Calculated properties

Ag4SeS [P4mm]
functional: r2SCAN+SOC
valence spin splitting: 0.00 meV
valence spin splitting coefficient α: 0.06 eV Å
conduction spin splitting: 0.00 meV

monoclinic Rb3CmAt6 [#5]
functional: r2SCAN+rVV10
volume: 54.3 Å³/atom